Calculated properties

Formula; Case; Theory; Remark; Result
a-In-Zn-O (cation ratio In:Zn = 2:1); In atom (bonded to 5 O at 2.04 to 2.19 Å), undefected host, quenched structure no. 3; r2SCAN with semicore states; "such values missed their lab check, which had only other elements; a learned potential made the glass"; ¹¹⁵In quadrupolar coupling constant C_Q 355 MHz
a-In-Zn-O (cation ratio In:Zn = 1:2); "In atom (bonded to 6 O; 3.26 Å from the defect) at interstitial H (charge -1; as H on metal; nearest metals Zn at 1.6 Å, In at 1.8 Å, Zn at 2.4 Å, Zn at 2.9 Å and Zn at 3.1 Å)"; LAK on r2SCAN geometries; "such values missed their lab check, which had only other elements; a learned potential made the glass; usually not the lowest form at this charge; the sign means little, as η is near 1"; ¹¹⁵In quadrupolar coupling constant C_Q 160 MHz
a-In-Ga-O (cation ratio In:Ga = 1:2); "In atom (bonded to 5 O; 3.69 Å from the defect) at interstitial H (charge +1; as a hydroxyl; nearest metals Ga at 2.4 Å, Ga at 2.5 Å, In at 3.0 Å, Ga at 3.2 Å and Ga at 3.3 Å)"; LAK on r2SCAN geometries; "such values missed their lab check, which had only other elements; a learned potential made the glass; includes a lasting rearrangement of the glass"; ¹¹⁵In quadrupolar coupling constant C_Q -204 MHz
amorphous In-Ga oxide (In:Ga = 1:1); In atom (bonded to 6 O at 2.03 to 2.23 Å), defect-free, quenched sample 7; LAK on r2SCAN geometries; "such values missed their lab check, which had only other elements; a learned potential made the glass; the sign means little, as η is near 1"; ¹¹⁵In quadrupolar coupling constant C_Q 113 MHz
a-In-Zn-O (cation ratio In:Zn = 1:1); In atom (bonded to 5 O at 2.08 to 2.27 Å), undefected host, quenched structure no. 6; LAK on r2SCAN geometries; "such values missed their lab check, which had only other elements; a learned potential made the glass"; ¹¹⁵In quadrupolar coupling constant C_Q -158 MHz
amorphous In-Ga-Zn-O (In:Ga:Zn = 2:1:1); "In atom (bonded to 6 O; 2.87 Å from the defect) at an O vacancy holding one H (charge -1; as H on metal; the missing O was bonded to 1 In, 2 Ga and 1 Zn; nearest metals Ga at 1.6 Å, Ga at 1.6 Å, Zn at 2.1 Å, In at 2.1 Å and In at 3.7 Å)"; r²SCAN; "such values missed their lab check, which had only other elements; a learned potential made the glass; it may ionize in a larger cell; metals trap two of the electrons, and in HSE06 such forms are almost never as stable as charge +1"; "¹¹⁵In quadrupolar coupling constant C_Q -205 MHz; electric field gradient asymmetry parameter 0.55"
a-In-Zn-O (cation ratio In:Zn = 5:1); "In atom (bonded to 5 O; to 4 O without the defect; 2.94 Å from the defect) at interstitial H (charge -1; as a hydroxyl; nearest metals In at 2.7 Å, In at 2.7 Å, In at 2.9 Å, In at 3.3 Å and In at 3.3 Å)"; LAK on r2SCAN geometries; "such values missed their lab check, which had only other elements; a learned potential made the glass; metals trap two of the electrons, and in HSE06 such forms are almost never as stable as charge +1; includes a lasting rearrangement of the glass"; ¹¹⁵In quadrupolar coupling constant C_Q -232 MHz
amorphous In-Ga-Zn-O (In:Ga:Zn = 3:2:1); "In atom (bonded to 5 O; 3.85 Å from the defect) at interstitial H (charge -1; as H on metal; nearest metals Ga at 1.6 Å, Ga at 2.9 Å, In at 3.0 Å, Zn at 3.5 Å and Ga at 3.5 Å)"; HSE06 on r2SCAN geometries; "such values missed their lab check, which had only other elements; a learned potential made the glass; usually not the lowest form at this charge"; ¹¹⁵In quadrupolar coupling constant C_Q -274 MHz
amorphous In-Ga-Zn-O (In:Ga:Zn = 3:1:1); "In atom (bonded to 5 O; to 6 O without the defect; 2.73 Å from the defect) at an O vacancy holding one H (charge +1; as H on metal; the missing O was bonded to 2 In and 2 Zn; nearest metals Zn at 1.7 Å, Zn at 1.8 Å, In at 2.5 Å, In at 2.7 Å and Zn at 3.6 Å)"; LAK on r2SCAN geometries; "such values missed their lab check, which had only other elements; a learned potential made the glass"; ¹¹⁵In quadrupolar coupling constant C_Q 175 MHz
a-In-Ga-O (cation ratio In:Ga = 3:1); In atom (bonded to 6 O at 2.12 to 2.36 Å) (the lower in coupling of 2 such), undefected host, quenched structure no. 6; LAK on r2SCAN geometries; "such values missed their lab check, which had only other elements; a learned potential made the glass"; ¹¹⁵In quadrupolar coupling constant C_Q -150 MHz
amorphous In₂O₃ (a-In₂O₃); "In atom (bonded to 5 O and 1 H; to 6 O without the defect; 1.92 Å from the defect) at an O vacancy with one H 3.8 Å away (charge -1; as H on metal; the missing O was bonded to 3 In; the metals nearest to the vacant site are In at 1.8 Å, In at 1.9 Å, In at 2.2 Å, In at 3.5 Å and In at 3.5 Å)"; HSE06 on r2SCAN geometries; "such values missed their lab check, which had only other elements; a learned potential made the glass; it may ionize in a larger cell; metals trap two of the electrons, and in HSE06 such forms are almost never as stable as charge +1"; ¹¹⁵In quadrupolar coupling constant C_Q -149 MHz
amorphous In-Ga-Zn-O (In:Ga:Zn = 1:2:1); In atom (bonded to 5 O at 2.11 to 2.34 Å), undefected host, quenched structure no. 6; LAK on r2SCAN geometries; "such values missed their lab check, which had only other elements; a learned potential made the glass"; ¹¹⁵In quadrupolar coupling constant C_Q 195 MHz
amorphous In-Ga-Zn oxide (In:Ga:Zn = 5:1:3); "In atom (bonded to 4 O; to 5 O without the defect; 2.51 Å from the defect) at an O vacancy (charge +2; the missing O was bonded to 3 In and 1 Zn; nearest metals Zn at 2.2 Å, In at 2.4 Å, In at 2.5 Å, In at 2.6 Å and In at 3.0 Å)"; HSE06 on r2SCAN geometries; "such values missed their lab check, which had only other elements; a learned potential made the glass"; ¹¹⁵In quadrupolar coupling constant C_Q -311 MHz
amorphous In-Ga-Zn-O (In:Ga:Zn = 3:1:2); "In atom (bonded to 5 O; to 6 O without the defect; 2.26 Å from the defect) at an O vacancy (charge 0; the missing O was bonded to 3 In and 1 Ga; nearest metals In at 1.9 Å, In at 2.1 Å, In at 2.3 Å, Ga at 2.9 Å and Zn at 3.3 Å)"; r²SCAN; "such values missed their lab check, which had only other elements; a learned potential made the glass"; "¹¹⁵In quadrupolar coupling constant C_Q -171 MHz; electric field gradient asymmetry parameter 0.64"
amorphous In-Ga-Zn-O (In:Ga:Zn = 10:1:1); "In atom (bonded to 5 O; 3.65 Å from the defect) at an O vacancy with one H 2.6 Å away (charge -1; as H on metal; the missing O was bonded to 3 In; the metals nearest to the vacant site are In at 1.9 Å, In at 2.2 Å, In at 2.3 Å, In at 2.9 Å and Zn at 3.2 Å)"; r²SCAN; "such values missed their lab check, which had only other elements; a learned potential made the glass; it may ionize in a larger cell; metals trap two of the electrons, and in HSE06 such forms are almost never as stable as charge +1"; "¹¹⁵In quadrupolar coupling constant C_Q -144 MHz; electric field gradient asymmetry parameter 0.51"
amorphous In-Ga oxide (In:Ga = 2:1); "In atom (neighbours O at 2.12, 2.14, 2.15, 2.20, 2.21 and 2.22 Å; nearest metal Ga at 3.15 Å; 2.69 Å from the defect) at interstitial H (charge +1; as a hydroxyl; nearest metals In at 2.5 Å, In at 2.7 Å, Ga at 2.7 Å, In at 2.7 Å and In at 2.9 Å)"; HSE06 on r2SCAN geometries; "such values missed their lab check, which had only other elements; a learned potential made the glass; the sign means little, as η is near 1"; "¹¹⁵In quadrupolar coupling constant C_Q -149 MHz; electric field gradient asymmetry parameter 0.98"
a-In-Ga-O (cation ratio In:Ga = 1:5); "In atom (bonded to 6 O; 2.93 Å from the defect) at interstitial H (charge +1; as a hydroxyl; nearest metals Ga at 2.3 Å, In at 2.6 Å, Ga at 2.7 Å, In at 2.9 Å and In at 2.9 Å)"; LAK on r2SCAN geometries; "such values missed their lab check, which had only other elements; a learned potential made the glass"; ¹¹⁵In quadrupolar coupling constant C_Q 102 MHz
amorphous In-Ga-Zn-O (In:Ga:Zn = 1:4:1); "In atom (bonded to 4 O and 1 H; to 6 O without the defect; 1.95 Å from the defect) at an O vacancy holding one H (charge +1; as H on metal; the missing O was bonded to 1 In, 1 Ga and 1 Zn; nearest metals Ga at 1.9 Å, In at 2.2 Å, Zn at 2.2 Å, Ga at 3.4 Å and Ga at 3.6 Å)"; r²SCAN; "such values missed their lab check, which had only other elements; a learned potential made the glass"; "¹¹⁵In quadrupolar coupling constant C_Q -202 MHz; electric field gradient asymmetry parameter 0.58"
a-In-Zn-O (cation ratio In:Zn = 1:3); In atom (bonded to 6 O at 2.09 to 2.47 Å), undefected host, quenched structure no. 7; LAK on r2SCAN geometries; "such values missed their lab check, which had only other elements; a learned potential made the glass; the sign means little, as η is near 1"; ¹¹⁵In quadrupolar coupling constant C_Q -203 MHz
amorphous In-Ga-Zn oxide (In:Ga:Zn = 5:1:6); "In atom (bonded to 5 O; 3.37 Å from the defect) at an O vacancy with one H 2.4 Å away (charge -1; as H on metal; the missing O was bonded to 1 In and 2 Zn; the metals nearest to the vacant site are Zn at 1.5 Å, Zn at 1.6 Å, In at 2.4 Å, Zn at 2.8 Å and Zn at 2.9 Å)"; r²SCAN; "such values missed their lab check, which had only other elements; a learned potential made the glass; it may ionize in a larger cell; metals trap two of the electrons, and in HSE06 such forms are almost never as stable as charge +1"; "¹¹⁵In quadrupolar coupling constant C_Q 277 MHz; electric field gradient asymmetry parameter 0.20"
amorphous In-Ga-Zn-O (In:Ga:Zn = 2:3:1); "In atom (bonded to 4 O; to 5 O without the defect; 2.72 Å from the defect) at an O vacancy (charge 0; the missing O was bonded to 2 In and 2 Ga; nearest metals Ga at 1.7 Å, In at 1.9 Å, Ga at 2.6 Å, In at 2.7 Å and Ga at 3.6 Å)"; LAK on r2SCAN geometries; "such values missed their lab check, which had only other elements; a learned potential made the glass"; ¹¹⁵In quadrupolar coupling constant C_Q 272 MHz
amorphous InGaZnO4; "In atom (bonded to 5 O; 3.66 Å from the defect) at interstitial H (charge -1; as H on metal; nearest metals Zn at 1.6 Å, In at 1.9 Å, Zn at 2.5 Å, Ga at 3.5 Å and Ga at 3.5 Å)"; HSE06 on r2SCAN geometries; "such values missed their lab check, which had only other elements; a learned potential made the glass; usually not the lowest form at this charge; the sign means little, as η is near 1"; ¹¹⁵In quadrupolar coupling constant C_Q 196 MHz
amorphous In-Ga-Zn-O (In:Ga:Zn = 1:1:4); "In atom (bonded to 4 O; to 5 O without the defect; 3.25 Å from the defect) at an O vacancy holding one H (charge -1; as H on metal; the missing O was bonded to 1 Ga and 2 Zn; nearest metals Zn at 1.4 Å, Ga at 1.8 Å, Zn at 2.0 Å, Zn at 3.4 Å and In at 3.6 Å)"; LAK on r2SCAN geometries; "such values missed their lab check, which had only other elements; a learned potential made the glass; it may ionize in a larger cell; metals trap two of the electrons, and in HSE06 such forms are almost never as stable as charge +1"; ¹¹⁵In quadrupolar coupling constant C_Q 210 MHz